DFT results

At the r²SCAN+rVV10//rev-vdW-DF2 level, CN/Ir(211) (remark: the same calculation in rev-vdW-DF2 missed its lab check) shows a formation energy taking CH4(g), NH3(g) and H2(g) as reference states of 1.70 eV.
According to PBEsol on HSE06 geometries, Mn_Si in 4H-silicon carbide (4H polytype, charge -2, spin 5/2, on the hexagonal site of Si, about C3v symmetry, nucleus: C with 3 Si at 1.81 to 1.82 Å and 1 Mn at 2.07 Å, 2.07 Å from the atom with the most spin, mean of 3 alike) has a ¹³C isotropic hyperfine parameter a_iso of -5.21 MHz, an axial component b of the carbon-13 hyperfine tensor (A∥ = a + 2b) of 1.40 MHz and a spin density integrated over the atom's Voronoi cell of 0.082 electrons.
According to rev-vdW-DF2, the reaction MoOF4(g) + 3 HCOOH(g) → Mo(s) + 3 CO2(g) + H2O(g) + 4 HF(g) (remark: this method missed its lab check, putting depositions too far uphill) has a ΔEel for the reaction of 1.30 eV, a thermodynamic driving force as ΔG of reaction at 200 °C, each gas at 1 bar of -1.26 eV, a thermodynamic driving force as ΔG of reaction at 300 °C, each gas at 1 bar of -1.76 eV and a thermodynamic driving force as ΔG of reaction at 400 °C, each gas at 1 bar of -2.26 eV.
At the PBEsol level, Y-doped wurtzite Al0.67Sc0.33N with Y on 8.33% of cation sites ((0001) film, +2% epitaxial strain, one Al28Sc16Y4N48 SQS supercell) (remark: not checked against measurements) shows an ε11^S (static, ⊥ c) of 10.93 and a κ33 (static, fixed strain) of 17.81.
At the transition-state theory on optB88-vdW//r²SCAN+rVV10 level, SiH2I2 adsorbed on a full inhibitor layer of butanethiol (bound by BuSH → C4H9* + S* + ½ H2; 2.7 per nm²) on bare tungsten(110) (1.48 nm² surface unit cell) (remark: not checked against measurements; with estimated vibrations) shows a common logarithm of k_des in s⁻¹ for the molecularly adsorbed species leaving intact at 250 °C of 11.3 and a common logarithm of k_des in s⁻¹ for the molecularly adsorbed species leaving intact at 400 °C of 12.6.
At the HSE06 on r²SCAN+rVV10 geometries level, B-doped wurtzite AlN with B on 8.33% of cation sites ((0001) thin film, +1% epitaxial strain, one Al44B4N48 SQS supercell, lowest unconstrained path found for ferroelectric switching of 48 f.u.) shows a computed band-gap energy (at the transition state) of 5.12 eV.
According to r²SCAN on r²SCAN+rVV10 geometries, intact adsorbed CO2 on InGaZnO4 (amorphous, 6.9 surface OH per nm²) (coverage 0.86 × 10¹⁴ cm⁻²) (remark: one small patch, and a learned potential made the glass; the surface is metastable, as it has a lower form; at best metastable, as a reacted form is lower; a bond of the surface opens) has a vacuum-level shift upon adsorption (vs. the adsorbate-free surface) of 0.80 eV.
According to r2SCAN, rhenium at the coincidence boundary joining the (110) planes of molybdenum and body-centred cubic tantalum (areal solute density 1/0.63 nm⁻², commensurate 9:8 surface cells, θ = 19.5°, ε(Ta) = 1.1%, 1.1%) (remark: this method missed its lab check; an idealized interface, with no sites tried inside the Ta; an atom of the conductor has entered the other material) has a Rice-Wang strengthening energy per solute atom (positive = strengthening, negative = embrittling), solute remaining on the Mo surface of 0.31 eV and a solute-induced change in work of separation, with the solute on the Mo side after fracture of 0.08 J/m2.
According to r²SCAN with semicore states, an O atom (bonded to 3 In and 1 Zn at 1.96 to 2.41 Å) in amorphous In-Ga-Zn oxide (In:Ga:Zn = 4:2:3) (defect-free, quenched sample 6) (remark: such values missed their lab check; a learned potential made the glass) has a ¹⁷O quadrupole coupling C_Q (eQV_zz/h) of 2.61 MHz.
According to r2SCAN, polar orthorhombic (Pca21) Hf0.5Zr0.5O2 with Lu on 12.5% of the cation sites and compensating vacancies on 3.12% of the O sites (stress-free, one quasi-random Hf14Zr14Lu4O62 cell) (remark: not checked against measurements) has a computed band-gap energy (counting any defect levels) of 4.22 eV.
According to r²SCAN+rVV10, the etch step (*O)SiF3 + HF(g) + H2O(g) → *OH + H2O(g) + SiF4(g) (HF breaking the last Si-O back bond, with H2O as the proton's relay; once the site has reacted with 2 HF) on (101) surface of α-cristobalite SiO2 with 4.9 fluorine atoms per square nanometer (1.63 nm² supercell) (remark: this method missed its lab check on barriers; a higher saddle may lie on the way; the saddle covers only a later part of the step; the saddle covers only part of the step) has a reverse barrier from the adsorbed products of 0.65 eV.
According to transition-state theory with Eckart tunneling on ωB97M-V//ωB97X-D3(BJ), the gas-phase ligand exchange Hf(N(CH3)2)4 + BH3 → HfH(N(CH3)2)3 + BH2N(CH3)2 (remark: not checked against measurements; in ωB97M-V at 300 °C it's limited by collisions, so only an upper bound; overstated, as the saddle lies below the reactants; the pair may be trapped as a complex) has a base-10 logarithm of the high-pressure-limit probability of reaction per collision at 100 °C of 0.0, a base-10 logarithm of the high-pressure-limit probability of reaction per collision at 200 °C of 0.0, a base-10 logarithm of the high-pressure-limit probability of reaction per collision at 300 °C of 0.0 and a base-10 logarithm of the high-pressure-limit probability of reaction per collision at 400 °C of 0.0.